DFT results

Task: estimate the ωB97X-D3(BJ) result for gaseous Y(SH)3⁻ (doublet, anion of: tris(sulfanyl)yttrium).
Answer: smallest yttrium–sulfur internuclear separation (central atom to ligand) 2.590 Å, longest Y(center)–S(ligand) distance 2.602 Å, min ∠S-Y-S 110 deg and maximum bond angle θ(S-Y-S) 121 deg

Q: What does ωB97X-D3(BJ) give for gaseous Y(SMe)3⁺ (doublet, cation of: tris(methanethiolato)yttrium)?
A: The smallest yttrium–sulfur internuclear separation (central atom to ligand) is 2.454 Å, the longest Y(center)–S(ligand) distance is 2.568 Å, the min ∠S-Y-S is 68 deg and the maximum bond angle θ(S-Y-S) is 131 deg.